Computed values

DFT-r2SCAN predicts that Co_Ga in indium gallium zinc oxide (InGaZnO4) (space group P2/m, monoclinic) (cations ordered, energetically most favourable configuration at each charge) (remark: the spin is unsure; not checked against measurements) has a charge-state +1 relaxation volume, Fermi level pinned to the valence band edge of -0.3 Å3 and a relaxation volume ΔV_rel of the +1 charge state, Fermi energy at the conduction band edge of 2.8 Å3.
ωB97M-V/C-PCM//B3LYP-D4 with no outer waters and a literature proton hydration energy predicts that the aqueous equilibrium [SnCl3(OH)(H2O)2] ⇌ [SnCl3(OH)2(H2O)]⁻ + H⁺ (remark: the same calculation in ωB97M-V/SMD missed its lab check) has an ionisation constant pKa at 25 °C of -1.7.
B2GP-PLYP-D3(BJ)//ωB97X-D3(BJ) predicts that the gas-phase dissociative electron attachment e⁻ + nPrOH → CH2CH2OH⁻ + CH3 (parent molecule: 1-propanol) (remark: not checked against measurements) has a reaction threshold energy from thermochemistry at 0 K of 3.13 eV.
rev-vdW-DF2 gives a fully strained (unrelaxed in-plane) epitaxial Cu layer on Re(0001) (remark: the same calculation in r2SCAN+rVV10 missed its lab check on wetting) a ΔE per atom for adding monolayer 1 from unstrained bulk metal (< 0 for wetting) of -0.17 eV, a ΔEf (ML 2) per atom vs. unstrained bulk metal of 0.00 eV, a ΔEf (ML 3) per atom vs. unstrained bulk metal of 0.10 eV, a formation energy of the first monolayer per unit area, from the bulk metal and the bare substrate of -0.42 J m⁻², a mean adatom binding energy in the first ML, gas-phase atom reference (positive = bound) of 3.77 eV and an energy per atom for the first ML to go subsurface, under the outermost substrate layer of 1.14 eV.